Task: estimate the transition-state theory on r²SCAN+rVV10 result for the reaction Mo(CO)6 → Mo(CO)6* (between the inhibitors) at a full inhibitor layer of isopropanol (bound by iPrOH → C3H7O* + ½ H2; 4.0 per nm²) on W(110) (clean surface) (A = 1.48 nm², P = 10 Pa) (remark: not checked against measurements; from a constrained structure, not a true saddle; the inhibitors move aside, over an unknown barrier; the top may be a constrained point on the way into the layer; with estimated vibrations).
Answer: log10 of the site-normalized net reaction rate in s⁻¹ at 150 °C, with competing channels neglected -11.2, log10 of the site-normalized net reaction rate in s⁻¹ at 250 °C, with competing channels neglected -9.5 and log10 of the site-normalized net reaction rate in s⁻¹ at 350 °C, with competing channels neglected -8.3

Task: estimate the optB88-vdW//r²SCAN+rVV10 result for the reaction MoCl5 → MoCl4* + Cl* at a full inhibitor layer of acetic acid (bound by AcOH → C2H3O2* + ½ H2; 5.6 per nm²) on bare TiN(100) (1.78 nm² cell) (remark: not checked against measurements; from a constrained structure, not a true saddle; the adsorbed precursor is ionized, so this holds only at about one per cell).
Answer: E_a from the adsorbed state 2.36 eV

Q: What does RPBE//rev-vdW-DF2 give for SiHCl2(ads) → SiCl2(ads) + H(ads) on Si-terminated TaSi2(10-12)?
A: The energy barrier for the surface reaction from the adsorbed initial state is 0.22 eV.

Task: estimate the rev-vdW-DF2 result for atomic I adsorbed on Al-terminated θ-CuAl2(001) precovered with 10.9 F per nm² (slab area 1.46 × 10⁻¹⁴ cm² per cell) (remark: this method missed its lab check on clean surfaces; the surface itself rearranges; the layer has a lower arrangement that the search missed; the search may have missed a lower arrangement of the layer; may include a further rebuilding of the surface).
Answer: energy of adsorption (negative = exothermic) -3.05 eV and shift in adsorption energy vs. the clean surface (positive if weaker) -0.21 eV

Task: estimate the r²SCAN ΔSCF on r²SCAN+rVV10 geometries result for an F atom (in C4F6; bonded to C; F-C 1.34 Å; one of 2 alike) of reacted octafluorocyclobutane (split into C4F6 (on Ta) and 2 × F (on Ta)) on distorted, bare (100) slab of cubic TaN (adsorbate coverage of 0.65 per nm²) (remark: not checked against measurements; the thin slab distorts; the surface is metastable, as it has a lower form; the slab is probably too thin, so it may be 0.4 eV off; other products may be lower).
Answer: BE(F 1s) + Φ(adsorbate-free surface) − BE(F 1s, F bonded to C in C4F8 gas) -2.53 eV, ΔBE_initial(F 1s) vs. F bonded to C in C4F8(g), with Φ of the adsorbate-free surface added -0.22 eV and final-state term of ΔBE(F 1s) vs. F bonded to C in gas-phase C4F8, after adding the work function Φ of the adsorbate-free surface -2.31 eV

Q: What does transition-state theory on ωB97M-V//r²SCAN+rVV10 give for the reaction H2(g) + Cl* → H* + HCl(g) (exchange with a surface group; the two bonds swap partners) at a surface Si atom on Cl-terminated Si0.5Ge0.5(001)-(2×1), pseudomorphically strained to Si (−2.0%) (slab model with a 2.36 nm² lateral cell) (remark: not checked against measurements; one random arrangement of the alloy)?
A: The lg(r/s⁻¹) per free surface site, gas → TS, 1 Torr, 400 °C is -11.2, the lg(r/s⁻¹) per free surface site, gas → TS, 1 Torr, 600 °C is -7.6, the lg(r/s⁻¹) per free surface site, gas → TS, 1 Torr, 800 °C is -5.4 and the lg(r/s⁻¹) per free surface site, gas → TS, 1 Torr, 1000 °C is -3.8.

Task: estimate the r²SCAN+rVV10 result for a C atom (in C2H5Zn; bonded to 3 H and C) of reacted ZnEt2 (split into C2H5Zn (on Rh) and C2H5 (on Rh)) on bare Rh(111) slab (adsorbate coverage of 1.01 per nm²) (remark: other products may be lower).
Answer: shortest C-H bond distance 1.09 Å, maximum C–H bond length 1.10 Å, d(C–C) 1.52 Å and Δz above the uppermost heavy atom of the adsorbate-free surface 4.5 Å

Task: estimate the rev-vdW-DF2 result for Si/Ni(111) adlayer system with atomic Si (slab area 0.85 × 10⁻¹⁴ cm² per cell).
Answer: work function at a coverage of 1.2 per nm² 5.20 eV, average Bader charge per adsorbate at a coverage of 1.2 nm⁻² 0.53 e, work function at a coverage of 11.8 per nm² 4.88 eV, average Bader charge per adsorbate at a coverage of 11.8 nm⁻² 0.22 e, work function at a coverage of 13.0 per nm² 4.89 eV and average Bader charge per adsorbate at a coverage of 13.0 nm⁻² 0.23 e

Q: What does DD-RSH-CAM give for Nb on C's site in 4H-SiC (P63mc) (on the 2a site with 4 Si neighbours at a mean 1.89 Å)?
A: The nearest-neighbour Nb–Si distance, charge state 0 is 2.25 Å, the Nb dopant offset from the lattice site at q = 0 is 1.02 Å, the nearest-neighbour Nb–C distance, charge state -1 is 2.25 Å and the Nb dopant offset from the lattice site at q = -1 is 1.00 Å.

Task: estimate the r²SCAN-D4/SMD//B3LYP-D4 result for the aqueous cleavage of the Si-Si bond of Si(OH)-Si at a corner of a ten-atom cage cut from silicon and capped with H, as on a (111) face (a cluster model of silicon) by F⁻ (associative attack at 1 molar etchant, with 3 more water molecules included explicitly) (remark: this method missed its lab check).
Answer: Gibbs free energy barrier at 25 °C (largest rise from the reactants or any preceding minimum) 58.1 kJ mol⁻¹ and log10 k (Eyring, per bond, k in s⁻¹, 25 °C, 1 M etchant) 2.6

Task: estimate the r²SCAN+rVV10 result for an amorphous InGaZnO4 slab with 15.5 H adatoms per nm² on its originally bare surface (periodic surface cell, 1.16 nm² in area) (remark: a rebuilt layer, which a real surface needn't reach; electrons probably enter the slab's conduction band, so it's sensitive to the cell and method; one patch of a glass that a learned potential made).
Answer: ⟨q_Bader⟩ before modification, surface O sites taking up 1 added H -1.27 e, mean atoms-in-molecules (AIM) Bader charge after the modification for surface O having 1 added H in its coordination shell -1.29 e, mean length of the intact back bonds to Ga, In, Zn before the modification (surface O bonded to 1 H of the added atoms) 1.940 Å and mean length of the intact back bonds to Ga, In, Zn after the modification (surface O bonded to 1 H of the added atoms) 2.043 Å

Task: estimate the transition-state theory on optB88-vdW//r²SCAN+rVV10 result for the reaction Ru(CO)3(tmm·H)* + H2 → RuH(CO)3(tmm·H)* + H* (with that H on an atom that held the fragment, and then RuC7H8O3 leaves to the gas) on a-Ta2O5 (4.7 OH/nm²) after the reaction O-H* + Ru(tmm)(CO)3 → O-Ru(CO)3(tmm·H)* (A = 1.27 nm², P = 10 Pa) (remark: not checked against measurements; an upper limit; one patch of a glass that a learned potential made; the slab has a lower form).
Answer: log10 of the site-normalized net reaction rate in s⁻¹ at 150 °C, with competing channels neglected -6.2, log10 of the site-normalized net reaction rate in s⁻¹ at 250 °C, with competing channels neglected -4.3, log10 of the site-normalized net reaction rate in s⁻¹ at 350 °C, with competing channels neglected -3.0 and log10 of the site-normalized net reaction rate in s⁻¹ at 450 °C, with competing channels neglected -2.0